Calculated properties

Cs2Cu2ZrTe4 (No. 21), Sc_Zr, 1 in 4 | PBEsol | substitution energy E_sub: 0.19 eV
Hf2AlC MAX phase (P63/mmc), (10-10) surface, 14.0 Å film | TM | mean density of states in a window of roughly ±0.2 eV centred on E_F: 0.456 states/eV per atom
Pd3NiZn2 (Cmmm) | PET-OMat-S (machine-learned potential) | isotropic shear modulus μ (Hill approximation): 33.40 GPa | aggregate Young's modulus Y (VRH): 93.32 GPa | Voigt-Reuss-Hill Poisson ratio ν_VRH: 0.397 | aggregate compressional wave velocity V_P: 4.401 km/s | v_t (polycrystal): 1.820 km/s | Debye characteristic temperature from elastic data: 254.6 K
Hf2MoPtSi2 (No. 26) | r²SCAN | mean density of states in a window of roughly ±0.4 eV centred on E_F: 0.620 states/eV per atom
ordered W1.5Mo0.5Cr (101) (No. 123), 5.8 Å film | r²SCAN | surface energy: 3.46 J/m2
Pt4Pd3 (No. 71) | PBEsol | bulk modulus K: 253 GPa
Ca2BiSb (No. 160) | PBEsol | C13: 18.21 GPa | C33: 64.72 GPa | C44: 19.17 GPa | Voigt-Reuss-Hill Poisson ratio ν_VRH: 0.317 | aggregate compressional wave velocity V_P: 3.246 km/s | v_t (polycrystal): 1.680 km/s
ordered Zr2.5Ti0.5Pd5 (No. 107) | r²SCAN | ΔH_f: -0.75 eV per atom
CsHgTlCl6 (No. 149), Pb_Tl, 1 in 6 | PBEsol | total spin magnetic moment of the cell: 1 μB | max. atomic spin moment m_s: 0.199 μB
Hf2VN3 (P-3m1), (10-10) surface, 8.1 Å film | HSE06 (remark: doubtful) | WF: 3.64 eV
VSnS4 (No. 14), neutral Vac_S (next to 1 S and 1 V), 24-atom cell | PBEsol+DMFT | highest long-lived on-site d-electron moment in the paramagnetic (PM) phase: 1.417 μB | maximum equal-time d-shell moment: 2.178 μB
CaMg2Cu2 (Cmc21) | HSE06 | computed electronic band gap: 0.00 eV
Se18S8I (No. 1), far pair | BEEF-vdW (remark: doubtful: it includes the strain energy of another functional's geometry) | defect pairing energy (negative when pairing is favourable): -0.259 eV
VMo2CrO6 (R3) | PBEsol (remark: doubtful) | max. atomic spin moment m_s: 0.209 μB
ordered Rb2In0.5Ga2.5 (No. 44) | HSE06 | atomic volume: 31.5 A^3/atom
chalcopyrite BeSiAs2 | MACE-MPA-0+D3(BJ) (machine-learned potential) | ΔH_f: -0.19 eV per atom
Rh5Pt2 (I4/mmm), (100) surface, 6.7 Å film | r2SCAN+SOC | WF: 4.72 eV
SmMnSi (P4/nmm), (100) surface, 3.9 Å film | PBEsol | net spin moment: 3.00 μB/atom
Al2O3 (No. 6), Hg_Al (site 6 of 6), 1 in 12 | r²SCAN | cell length a: 7.442 Å | lattice constant b: 3.145 Å | cell parameter along the c axis: 7.516 Å | doped-site bond distance d_avg, averaged over the 6 nearest neighbours: 2.212 Å | ΔV/V (per-atom volumes): 5.814 %
PdAuSnBi (P3m1) | r²SCAN | cell length a: 4.321 Å | cell parameter along the c axis: 5.655 Å
Cs5H4Br (C2/m), (010) surface, 9.1 Å film | HSE06 | slab thickness between the outermost nuclei: 7.752 Å | shortest interatomic contact: 2.940 Å
Ti3Ru2Au (P4/mmm), (101) surface, 11.6 Å film | vdW-DF2 | mean density of states in a window of roughly ±0.2 eV centred on E_F: 0.867 states/eV per atom
Ir3Cu2 (0001) (No. 166), 10.7 Å film | HSE12s (remark: doubtful: it includes the strain energy of another functional's geometry) | surface energy: 2.81 J/m2
FePd3Cu (100) (No. 63), 3.9 Å film | LDA+SOC | mean density of states in a window of roughly ±0.2 eV centred on E_F: 0.930 states/eV per atom | max. atomic spin moment m_s: 3.209 μB | largest single-atom μ_orb (magnitude): 0.072 μB